Computed values

Within r2SCAN meta-GGA, tetragonal P42/nmc HfO2 with Er substituting 6.25% of the cation sites and charge-compensating vacancies on 1.56% of the O sites (film constrained in plane to the (111) net of the polar phase, biaxially strained by +2%, own lowest-energy orientation, alloy modeled by one Hf30Er2O63 SQS) (remark: not checked against measurements; the tetragonal cell is distorted, and is tetragonal only on average) is found to have a min(apc, bpc, cpc) of 5.105 angstrom, a pseudocubic lattice parameter bpc, with apc ≤ bpc ≤ cpc of 5.113 angstrom and a maximum pseudocubic lattice parameter of 5.221 angstrom.
Within scalar-relativistic PBE0, the isolated neutral V–In diatomic system (lowest state found, head-on (180° c.m. scattering), c.m. energies) (remark: not checked against measurements) is found to have a classical turning point at 1000 eV of 0.606 angstrom and a classical turning point at 3000 eV of 0.4223 angstrom.
Within transition-state theory on r²SCAN-D4//PBE0-D3(BJ), the gas-phase reaction Ti(C5Me5)(OMe)3 → Ti(C5Me5)H(OMe)2 + HCHO (remark: not checked against measurements; the saddle lies below the separated products) is found to have a log10 of the high-pressure-limit rate constant in s⁻¹ at 200 °C of -11.5, a log10 of the high-pressure-limit rate constant in s⁻¹ at 300 °C of -7.2 and a log10 of the high-pressure-limit rate constant in s⁻¹ at 400 °C of -4.2.
Within r²SCAN+rVV10, the 180° ferroelectric domain wall parallel to (010) in the polar orthorhombic (Pca2_1) phase of Hf0.5Zr0.5O2 (with the tetragonal pattern kept and the polar layers shifted by half a cell, cations ordered in planes that alternate along b) is found to have a mean Zr bond length inside a domain of 2.160 angstrom, a mean Hf bond length inside a domain of 2.144 angstrom, a mean bond length of Zr at the wall of 2.169 angstrom, a mean bond length of Hf at the wall of 2.226 angstrom, a mean Hf bond length at the transition state for domain-wall motion of 2.155 angstrom and a mean Zr bond length at the transition state for domain-wall motion of 2.198 angstrom.
Within LAK on r²SCAN geometries, an O atom (bonded to 2 In and 2 Zn; 3.64 Å from the defect) at an O vacancy (charge +2; the missing O was bonded to 2 In and 1 Zn; nearest metals In at 2.1 Å, In at 2.4 Å, Zn at 2.7 Å, Ga at 3.1 Å and Zn at 3.4 Å) in amorphous mixed oxide of indium, gallium and zinc in the atomic proportions 2:1:2 (remark: such values missed their lab check; a learned potential made the glass; the sign means little, as η is near 1) is found to have a ¹⁷O C_Q of 2.62 MHz.
a free-standing (010) film of 6 cation layers cut from polar orthorhombic (Pca21) Hf0.5Zr0.5O2 (polar axis c, Hf and Zr in alternate planes, with 1 NH3 taken up on each face per 27 Å² cell) was studied in HSE06 on r²SCAN+rVV10 geometries (remark: not checked against measurements), where its surface energy (mean of both faces, relative to the crystal and free NH3 at 0 K) equals 1.00 J/m², its formation energy relative to monoclinic P21/c bulk and gas-phase NH3 at 0 K equals 343.6 meV per cation, its polymorph energy of the bulk from which the slab was cut, measured from the monoclinic (P21/c) bulk equals 66.5 meV per cation and its [E(slab + n NH3) − E(bare slab) − n E(NH3)]/n equals -1.369 eV.
the isolated neutral Be–W diatomic system (lowest electronic state obtained, classical binary collision, repulsive part of the potential only, energy in the centre-of-mass frame) was studied in scalar-relativistic PBE0 (remark: not checked against measurements), where its cross section for momentum transfer at an energy of 100 eV equals 2.35 Å², its cross section for momentum transfer at an energy of 300 eV equals 1.33 Å², its cross section for momentum transfer at an energy of 1000 eV equals 0.621 Å² and its cross section for momentum transfer at an energy of 3000 eV equals 0.274 Å².
Ti-site Si (Si_Ti) in titanium aluminum nitride (Ti2AlN) (P6_3/mmc, hexagonal) was studied in r2SCAN meta-GGA (remark: not checked against measurements), where its E_sol(Si), μ_Si = E_bulk(Si), μ_Ti = E_bulk(Ti) equals 3.90 eV.
Within r²SCAN+rVV10, a 6-atom Ti cluster on TiN(111) capped by 1 ML O occupying the N sites of the following layer (energetically best mounded or standing shape) (remark: an idealized termination) is found to have a shortest Ti-Ti distance in the cluster of 2.43 angstrom, a d_min to surface O of 1.99 angstrom, a total Bader charge of the cluster of 5.06 e, a total Hirshfeld spin moment of the cluster of 5.9 μ_B and a cluster adhesion energy referenced to the unrelaxed gas-phase cluster in its supported shape (positive means bound) of 15.11 eV.
Within r2SCAN meta-GGA, an O atom (bonded to 1 In and 2 Ga; 3.63 Å from the defect) at an O vacancy holding two H (charge 0; as two H on metals; the missing O was bonded to 2 In, 1 Ga and 1 Zn; nearest metals Ga at 1.7 Å, Zn at 2.1 Å, In at 2.5 Å, In at 2.8 Å and Ga at 2.9 Å) in low-density a-InGaZnO4 (ρ = 5.53 g/cm³) (remark: such values missed their lab check; a learned potential made the glass) is found to have a ¹⁷O C_Q of 5.53 MHz and a quadrupolar asymmetry of 0.78.
Within rev-vdW-DF2 with HSE06 band edges, Se-site S (S_Se) in 2H-tungsten diselenide (chemical potentials referenced to the elemental phases) (remark: not checked against measurements) is found to have a formation energy with the Fermi level at midgap of -0.47 eV and a preferred defect charge q with the electron chemical potential at mid-gap of 0.00 e.
The Ga vacancy (V_Ga) in beta-gallium oxide (C2/m, monoclinic) (Ga sublattice position coordinated by 4 O atoms, mean separation 1.84 Å, total spin magnetization 1 μB (charge state -2), 0 μB (charge state -3), metastable state of the -2 defect) was studied in r2SCAN meta-GGA (remark: one charge is never the lowest (negative U); the host also self-traps holes; such energies were too low in their lab check), where its vertical transition energy for radiative hole capture, initial charge state -3 equals 0.68 eV and its vertical optical ionization energy, hole to the valence band, initial charge state -2 equals 2.07 eV.